First-principles data

Formula & Space group & System & Theory & Remark & Result \\
\hline
a single Co adatom on Ta(110) with Sn in a quarter of its top layer & - & - & transition-state theory on RPBE with r2SCAN+rVV10's prefactor & not checked against measurements; functionals disagree on its spin; the added element's arrangement is assumed; the prefactor is assumed, and may be tenfold off & kex per path, adatom ↔ surface atom (T = 25 °C) 260 s⁻¹; kex per path, adatom ↔ surface atom (T = 100 °C) 27000 s⁻¹; kex per path, adatom ↔ surface atom (T = 250 °C) 5.4e+06 s⁻¹; kex per path, adatom ↔ surface atom (T = 400 °C) 1e+08 s⁻¹ \\
pristine Mo(110) & - & ordered monolayer of the thiol C12H23F3S (R-SH → RS* + ½ H2, R = 12,12,12-trifluorododecyl), 4.77 molecules per nm², 1 per cell & optB88-vdW on rev-vdW-DF2 geometries & not checked against measurements & ΔE_rxn per molecule (vs uncoated surface + gas, negative if favourable) -3.75 eV \\
single Mo-for-Pt substitution in the uppermost atomic plane of Pt(111) & - & - & r2SCAN+rVV10 on rescaled rev-vdW-DF2 geometries & the same calculation in rev-vdW-DF2 missed its lab check on pure metals & substitution energy of Mo for Pt relative to bulk Mo and bulk Pt -0.84 eV; seg. energy (ref. like site at depth 4.6 Å, negative favors this site) 1.05 eV \\
baddeleyite-type HfO2 & - & complex of C substituting for O and Ti substituting for Hf, in its lowest form at each charge & DD-r2SCAN & not checked against measurements & Ω_rel for q = +4 with EF at the valence-band maximum 3.1 Å3; V_rel (q = +4, EF = CBM) 8.1 Å3; biaxial strain coefficient of the formation energy ((001) plane, tensile strain positive) in charge state +4, Fermi energy at the valence-band maximum 77 meV/%; rate of change of formation energy with axial tensile strain, stress applied along [100] only, charge +4, electron chemical potential at the valence band maximum 42 meV/% \\
diamond-cubic Ge & Fd-3m & complex of a Ge vacancy and the F interstitial, net spin 1 μB at charge 0 and 2 μB at charge -1 & hybrid DFT (HSE06) & the spin is unsure & acceptor level (0/-1) above Ev 0.31 eV; acceptor level (0/-1) below Ec 0.48 eV \\
monolayer MoS2, after adsorbing 2.9 H per nm² & - & 1.40 nm² cell & r2SCAN+rVV10 & - & number of broken back bonds per cell 0.0 \\
NO* on Co/Si-terminated CoSi(100) & - & 1.17 nm² cell & rev-vdW-DF2 & - & electron work function at a surface coverage of 6.8 nm⁻² 5.14 eV; mean Bader partial charge summed over each adsorbate, at 6.8 adsorbates per square nanometer -0.60 e; electron work function at a surface coverage of 8.5 nm⁻² 5.36 eV; mean Bader partial charge summed over each adsorbate, at 8.5 adsorbates per square nanometer -0.63 e; electron work function at a surface coverage of 13.7 nm⁻² 6.18 eV; mean Bader partial charge summed over each adsorbate, at 13.7 adsorbates per square nanometer -0.57 e \\
SiO2 on Si(001) under 1.5% biaxial compression & - & Si dangling bond (backed by three Si, a model of the Pb1 centre) near the interface, 1.0 Å into the Si from interface 1, Fermi level at the VBM of Si, against H2 molecules & HISS & one site in one model; not checked against measurements & E_f from the H-passivated site, q = +1 0.96 eV; E_f from the H-passivated site, q = 0 1.07 eV; E_f from the H-passivated site, q = -1 2.35 eV \\
cubic zinc-blende Al0.67Sc0.33N with 2.08% of the cations substituted by B & - & stress-free, one quasi-random Al31Sc16BN48 cell & r2SCAN+rVV10 & not checked against measurements & relative energy with respect to the wurtzite phase 110.5 meV per formula unit \\
pristine (100) surface of TiN & - & reaction benzotriazole → C6H4N3* + H* (by N-H scission, with the H going to the surface's N), 1.16 nm² cell, gas at 10 Pa & transition-state theory on r2SCAN+rVV10 & this method missed its lab check on sticking probabilities; the product can fall back, so it assumes a further step that takes 1 s; with estimated vibrations & log10 of the site-normalized net reaction rate in s⁻¹ at 150 °C, with competing channels neglected 0.3; log10 of the site-normalized net reaction rate in s⁻¹ at 250 °C, with competing channels neglected 0.2; log10 of the site-normalized net reaction rate in s⁻¹ at 350 °C, with competing channels neglected -0.8; log10 of the site-normalized net reaction rate in s⁻¹ at 450 °C, with competing channels neglected -2.6 \\
amorphous SiO2 surface with an OH density of 4.1 nm⁻² & - & reaction O-[C4H12NSi]* + MoCl5 → O-MoCl4* + [C4H12NSi]Cl at a full inhibitor layer of bis(dimethylamino)dimethylsilane (bound by SiMe2(NMe2)2 + H* → SiC4H12N* + C2H7N; 2.1 per nm²), less one molecule per cell,, 1.45 nm² cell, gas at 10 Pa & transition-state theory on rev-vdW-DF2//r2SCAN+rVV10 & not checked against measurements; one patch of a glass that a learned potential made; the reference layer relaxed to a lower form; the slab has a lower form; with estimated vibrations & log10 of the first-order rate constant for reaction of the adsorbed species, in s⁻¹, at 400 °C -3.7 \\
Zr3As2 & Pnma & r2SCAN structure, axes b < c < a & hybrid DFT (HSE06) & - & ρ₀λ product along a (constant mean free path approximation) 31.9 ×10⁻¹⁶ Ω m²; product of bulk resistivity and electron mean free path for current along b, with constant mean free path 38.2 ×10⁻¹⁶ Ω m²; c-axis ρ₀λ figure of merit in the constant-mean-free-path approximation 28.2 ×10⁻¹⁶ Ω m²; resistivity × mean free path (constant MFP, based on direction-averaged conductivity) 32.3 ×10⁻¹⁶ Ω m² \\